Relaxed structures from a DFT study of atomic C adsorbed on Ir(111) precovered with 3.9 N per nm²

They can include metastable forms and reference structures, such as a clean host or a free molecule. Learned potentials proposed many of the starting structures, and made any amorphous part.

A slab (CIr96N4), relaxed in rev-vdW-DF2 with the first 64 atoms held:
101
Lattice="10.9144 0 0 -5.4572 9.4522 0 0 0 25" pbc="T T F"
Ir 1.364 0.788 6
Ir 4.093 0.788 6
Ir 6.822 0.788 6
Ir 9.55 0.788 6
Ir 0 3.151 6
Ir 2.729 3.151 6
Ir 5.457 3.151 6
Ir 8.186 3.151 6
Ir -1.364 5.514 6
Ir 1.364 5.514 6
Ir 4.093 5.514 6
Ir 6.822 5.514 6
Ir -2.729 7.877 6
Ir 0 7.877 6
Ir 2.729 7.877 6
Ir 5.457 7.877 6
Ir 0 0 8.228
Ir 2.729 0 8.228
Ir 5.457 0 8.228
Ir 8.186 0 8.228
Ir -1.364 2.363 8.228
Ir 1.364 2.363 8.228
Ir 4.093 2.363 8.228
Ir 6.822 2.363 8.228
Ir -2.729 4.726 8.228
Ir 0 4.726 8.228
Ir 2.729 4.726 8.228
Ir 5.457 4.726 8.228
Ir -4.093 7.089 8.228
Ir -1.364 7.089 8.228
Ir 1.364 7.089 8.228
Ir 4.093 7.089 8.228
Ir 0 1.575 10.456
Ir 2.729 1.575 10.456
Ir 5.457 1.575 10.456
Ir 8.186 1.575 10.456
Ir -1.364 3.938 10.456
Ir 1.364 3.938 10.456
Ir 4.093 3.938 10.456
Ir 6.822 3.938 10.456
Ir -2.729 6.301 10.456
Ir 0 6.301 10.456
Ir 2.729 6.301 10.456
Ir 5.457 6.301 10.456
Ir -4.093 8.665 10.456
Ir -1.364 8.665 10.456
Ir 1.364 8.665 10.456
Ir 4.093 8.665 10.456
Ir 1.364 0.788 12.684
Ir 4.093 0.788 12.684
Ir 6.822 0.788 12.684
Ir 9.55 0.788 12.684
Ir 0 3.151 12.684
Ir 2.729 3.151 12.684
Ir 5.457 3.151 12.684
Ir 8.186 3.151 12.684
Ir -1.364 5.514 12.684
Ir 1.364 5.514 12.684
Ir 4.093 5.514 12.684
Ir 6.822 5.514 12.684
Ir -2.729 7.877 12.684
Ir 0 7.877 12.684
Ir 2.729 7.877 12.684
Ir 5.457 7.877 12.684
Ir 2.729 0.002 14.903
Ir -1.357 2.36 14.888
Ir 1.369 2.365 14.858
Ir 4.097 2.365 14.905
Ir 6.814 2.362 14.9
Ir -2.723 4.734 14.891
Ir 0.003 4.721 14.922
Ir 2.746 4.724 14.924
Ir 5.456 4.728 14.851
Ir -1.356 7.087 14.864
Ir 1.369 7.087 14.898
Ir 4.09 7.079 14.861
Ir 6.815 7.072 14.92
Ir 0.001 9.437 14.883
Ir 2.733 9.44 14.89
Ir -5.452 9.451 14.908
Ir -1.402 3.889 17.06
Ir 4.121 3.888 17.146
Ir 1.382 3.981 17.147
Ir -2.74 6.267 17.13
Ir -4.092 8.661 17.052
Ir -1.388 8.706 17.149
Ir -0.052 1.546 17.154
Ir 5.461 1.533 17.19
Ir 2.79 1.555 17.158
Ir 8.203 1.591 17.206
Ir 6.879 3.938 17.159
Ir 0.069 6.277 17.155
Ir 2.686 6.312 17.164
Ir 5.491 6.323 17.243
Ir 1.375 8.687 17.173
Ir 4.13 8.693 17.155
N 1.362 2.354 18.238
C -1.358 7.084 18.213
N 5.476 4.616 18.313
N 4.001 7.15 18.323
N 6.842 0.77 18.379

A slab (CIr96N4), relaxed in rev-vdW-DF2 with the first 64 atoms held:
101
Lattice="10.9144 0 0 -5.4572 9.4522 0 0 0 25" pbc="T T F"
Ir 1.364 0.788 6
Ir 4.093 0.788 6
Ir 6.822 0.788 6
Ir 9.55 0.788 6
Ir 0 3.151 6
Ir 2.729 3.151 6
Ir 5.457 3.151 6
Ir 8.186 3.151 6
Ir -1.364 5.514 6
Ir 1.364 5.514 6
Ir 4.093 5.514 6
Ir 6.822 5.514 6
Ir -2.729 7.877 6
Ir 0 7.877 6
Ir 2.729 7.877 6
Ir 5.457 7.877 6
Ir 0 0 8.228
Ir 2.729 0 8.228
Ir 5.457 0 8.228
Ir 8.186 0 8.228
Ir -1.364 2.363 8.228
Ir 1.364 2.363 8.228
Ir 4.093 2.363 8.228
Ir 6.822 2.363 8.228
Ir -2.729 4.726 8.228
Ir 0 4.726 8.228
Ir 2.729 4.726 8.228
Ir 5.457 4.726 8.228
Ir -4.093 7.089 8.228
Ir -1.364 7.089 8.228
Ir 1.364 7.089 8.228
Ir 4.093 7.089 8.228
Ir 0 1.575 10.456
Ir 2.729 1.575 10.456
Ir 5.457 1.575 10.456
Ir 8.186 1.575 10.456
Ir -1.364 3.938 10.456
Ir 1.364 3.938 10.456
Ir 4.093 3.938 10.456
Ir 6.822 3.938 10.456
Ir -2.729 6.301 10.456
Ir 0 6.301 10.456
Ir 2.729 6.301 10.456
Ir 5.457 6.301 10.456
Ir -4.093 8.665 10.456
Ir -1.364 8.665 10.456
Ir 1.364 8.665 10.456
Ir 4.093 8.665 10.456
Ir 1.364 0.788 12.684
Ir 4.093 0.788 12.684
Ir 6.822 0.788 12.684
Ir 9.55 0.788 12.684
Ir 0 3.151 12.684
Ir 2.729 3.151 12.684
Ir 5.457 3.151 12.684
Ir 8.186 3.151 12.684
Ir -1.364 5.514 12.684
Ir 1.364 5.514 12.684
Ir 4.093 5.514 12.684
Ir 6.822 5.514 12.684
Ir -2.729 7.877 12.684
Ir 0 7.877 12.684
Ir 2.729 7.877 12.684
Ir 5.457 7.877 12.684
Ir 0.008 4.727 14.837
Ir 6.818 7.088 14.846
Ir 5.47 0.017 14.91
Ir 8.185 0 14.886
Ir -1.353 2.367 14.915
Ir 1.376 2.372 14.912
Ir 4.105 2.364 14.861
Ir 6.821 2.359 14.851
Ir -2.723 4.726 14.914
Ir 2.732 4.722 14.902
Ir 5.466 4.709 14.921
Ir -1.367 7.084 14.894
Ir 1.375 7.077 14.903
Ir 4.104 7.088 14.892
Ir -5.449 9.44 14.875
Ir -2.714 9.446 14.925
Ir 0.015 1.504 17.078
Ir -1.356 3.925 17.146
Ir 1.383 3.949 17.14
Ir 6.862 3.944 17.141
Ir -2.711 6.303 17.134
Ir 5.46 6.256 17.148
Ir -1.301 8.649 17.069
Ir 5.473 1.525 17.233
Ir 2.679 1.555 17.153
Ir 8.258 1.584 17.153
Ir 4.068 3.996 17.164
Ir -0.029 6.337 17.16
Ir 2.788 6.283 17.202
Ir 1.329 8.635 17.207
Ir -4.097 8.713 17.163
Ir 4.099 8.718 17.191
N 4.004 2.412 18.284
N 6.936 2.407 18.306
N 0.005 4.741 18.274
N -4.083 7.089 18.264
C 2.75 7.883 18.314

A slab (CIr96N4), relaxed in rev-vdW-DF2 with the first 64 atoms held:
101
Lattice="10.9144 0 0 -5.4572 9.4522 0 0 0 25" pbc="T T F"
Ir 1.364 0.788 6
Ir 4.093 0.788 6
Ir 6.822 0.788 6
Ir 9.55 0.788 6
Ir 0 3.151 6
Ir 2.729 3.151 6
Ir 5.457 3.151 6
Ir 8.186 3.151 6
Ir -1.364 5.514 6
Ir 1.364 5.514 6
Ir 4.093 5.514 6
Ir 6.822 5.514 6
Ir -2.729 7.877 6
Ir 0 7.877 6
Ir 2.729 7.877 6
Ir 5.457 7.877 6
Ir 0 0 8.228
Ir 2.729 0 8.228
Ir 5.457 0 8.228
Ir 8.186 0 8.228
Ir -1.364 2.363 8.228
Ir 1.364 2.363 8.228
Ir 4.093 2.363 8.228
Ir 6.822 2.363 8.228
Ir -2.729 4.726 8.228
Ir 0 4.726 8.228
Ir 2.729 4.726 8.228
Ir 5.457 4.726 8.228
Ir -4.093 7.089 8.228
Ir -1.364 7.089 8.228
Ir 1.364 7.089 8.228
Ir 4.093 7.089 8.228
Ir 0 1.575 10.456
Ir 2.729 1.575 10.456
Ir 5.457 1.575 10.456
Ir 8.186 1.575 10.456
Ir -1.364 3.938 10.456
Ir 1.364 3.938 10.456
Ir 4.093 3.938 10.456
Ir 6.822 3.938 10.456
Ir -2.729 6.301 10.456
Ir 0 6.301 10.456
Ir 2.729 6.301 10.456
Ir 5.457 6.301 10.456
Ir -4.093 8.665 10.456
Ir -1.364 8.665 10.456
Ir 1.364 8.665 10.456
Ir 4.093 8.665 10.456
Ir 1.364 0.788 12.684
Ir 4.093 0.788 12.684
Ir 6.822 0.788 12.684
Ir 9.55 0.788 12.684
Ir 0 3.151 12.684
Ir 2.729 3.151 12.684
Ir 5.457 3.151 12.684
Ir 8.186 3.151 12.684
Ir -1.364 5.514 12.684
Ir 1.364 5.514 12.684
Ir 4.093 5.514 12.684
Ir 6.822 5.514 12.684
Ir -2.729 7.877 12.684
Ir 0 7.877 12.684
Ir 2.729 7.877 12.684
Ir 5.457 7.877 12.684
Ir -1.36 7.087 14.847
Ir 0 0.009 14.853
Ir 8.204 0.006 14.885
Ir -1.355 2.357 14.855
Ir 4.09 2.361 14.855
Ir 6.825 2.363 14.911
Ir -2.71 4.723 14.903
Ir 0 4.72 14.917
Ir 2.727 4.716 14.856
Ir 5.443 4.712 14.893
Ir -4.083 7.101 14.898
Ir 1.359 7.083 14.908
Ir 4.102 7.082 14.916
Ir -2.729 9.45 14.914
Ir -0.002 9.443 14.911
Ir 1.371 2.358 14.95
Ir -1.365 3.932 17.144
Ir 1.352 3.949 17.146
Ir 6.809 3.962 17.065
Ir 0.025 6.278 17.134
Ir 5.486 6.255 17.064
Ir -4.089 8.652 17.139
Ir -1.358 8.679 17.139
Ir 1.431 8.691 17.077
Ir 2.744 1.532 17.154
Ir 5.51 1.526 17.169
Ir 0.04 1.587 17.233
Ir 8.129 1.557 17.166
Ir 4.136 3.951 17.244
Ir -2.796 6.256 17.159
Ir 2.72 6.357 17.167
Ir 4.061 8.604 17.167
C -1.377 7.065 18.21
N 4.119 2.248 18.319
N 9.437 2.395 18.316
N 2.649 4.787 18.314
N 5.442 9.325 18.316
